With r2SCAN+rVV10, we obtain for V_O defect in the interface region of SiO<sub>2</sub> on Ge(001) (0.5 Å into the amorphous SiO2 from interface 1, total charge 0, reaction: Si-Ge + H2 → Si-H + H-Ge) (remark: one path at one site in one model; an end point may not be fully relaxed; may include a change elsewhere in the stack; not checked against measurements) an E<sub>FS</sub> − E(site⁰) − E(H<sub>2</sub>, gas) of 0.17 eV.
Calculations on Ca<sub>Al</sub>–C<sub>Al</sub> in α-Al<sub>2</sub>O<sub>3</sub> (charge -3, spin 1/2, about C1 symmetry, nucleus: O with 1 C at 1.41 Å, 2 Al at 1.85 to 1.92 Å and 1 Ca at 2.12 Å, 1.41 Å from the atom with the most spin) with HSE06 yield a ¹⁷O principal hyperfine coupling constant (smallest in magnitude) of -3.97 MHz, an oxygen-17 hyperfine interaction tensor eigenvalue with the middle absolute value of -6.62 MHz, a ¹⁷O A-tensor eigenvalue of largest magnitude of -38.8 MHz and a core spin-polarisation contribution to A<sub>iso</sub>(¹⁷O) of 6.66 MHz.
With ωB97X-D3(BJ), we obtain for the transition state of the gas-phase reaction Ru(dmpd)2 + C6H5OH → Ru(OC6H5)(dmpd) + Hdmpd (singlet path; second reactant: a molecular model of a phenolic hydroxyl; surface modeled: an oxidised carbon mask, or a resist; Hdmpd: 2,4-dimethyl-1,3-pentadiene, dmpd: 2,4-dimethylpentadienyl) an incipient H–C bond distance of 1.37 Å and a Mayer bond order of the incipient H···C bond of 0.55.
With r2SCAN+rVV10, we obtain for the reaction Si-OH + HBr → Si-Br + H2O of one molecule with one Si-OH bond in amorphous SiO<sub>2</sub> (OH/Si = 1/6, modeled as Si<sub>36</sub>O<sub>75</sub>H<sub>6</sub>) (for cleavage of one typical Si–O bond of length 1.61 Å, Si center bound to 4 O, departing O bound to 1 H and 1 Si, Si–O–H angle 125°) (remark: the glass is a bond-switching model) a zero-point contribution to the precursor-state energy (referenced to the gas-phase molecule and pristine glass) of 0.05 eV and a change in zero-point energy on reaction, from the free gas and the empty glass to the reacted glass and the free by-product of 0.04 eV.
Calculations on F<sub>i</sub>–Sc<sub>Si</sub> in 4H-SiC (4H polytype, charge -1, spin 1/2, on the quasi-cubic site of Si, about C1 symmetry, nucleus: Si with 4 C at 1.81 to 1.88 Å, 1.81 Å from the atom with the most spin) with PBEsol on HSE06 geometries (remark: this charge is never the stable one) yield a net unpaired spin inside the atomic Voronoi polyhedron of 0.011 electrons.
Calculations on an In atom (in C2H7InNO; bonded to O and N, and to 2 O of the surface) of the adsorbed product of the step O-In(NMe2)2* + H2O → O-In(NMe2)(OH)* + HNMe2 (earlier: In(NMe2)3 monomer binds at O-H and loses NMe2 as HNMe2) on hydroxyl-covered wurtzite-type ZnO(0001) bearing 5.6 bridge-bonded OH groups per square nanometer (surface concentration Γ = 0.92 nm⁻²) with r2SCAN ΔSCF on r2SCAN+rVV10 geometries (remark: its lab check passed, but had no case like this; the slab has an unscreened polarization field; the slab's own field lowers the top's lines by roughly 0.2 eV against the substrate's; its calibration, in a metal, may not carry over; the product may have lower forms) yield an In 3d5/2 binding energy (referenced to the vacuum level of the adsorbate-free surface, calibrated to one measured line) of 447.43 eV.
With PBEsol, we obtain for phosphorus migration along a Σ5 [001](310) symmetric tilt grain boundary of bcc-Mo (remark: the same calculation in r2SCAN missed its lab check) a sum of migration energy along [001] and any defect formation energy of 1.66 eV, a sum of migration energy along [1-30] and any defect formation energy of 1.66 eV, an activation energy difference relative to bulk diffusion, along the easiest direction of -2.24 eV and an E<sub>a</sub>,gb(min) − E<sub>a</sub>,bulk + ΔE<sub>seg</sub> of -3.70 eV.
Calculations on the elementary step Al(N(CH<sub>3</sub>)<sub>2</sub>)3* + NiCl<sub>2</sub>* → Al(N(CH<sub>3</sub>)<sub>2</sub>)3Cl* + NiCl* over Ni<sub>2</sub>Al<sub>3</sub>(10-11) with Al termination with harmonic transition-state theory on rev-vdW-DF2 (remark: this method missed its lab check on barriers) yield a base-10 logarithm of the per-site forward rate constant in s⁻¹ at 200 °C and unit coverages of -1.0, a base-10 logarithm of the per-site forward rate constant in s⁻¹ at 300 °C and unit coverages of 1.2, a base-10 logarithm of the per-site forward rate constant in s⁻¹ at 400 °C and unit coverages of 2.7 and a log₁₀(k_−1/s⁻¹), reverse step, per site with θ = 1 for each reacting adsorbate, T = 300 °C of 5.1.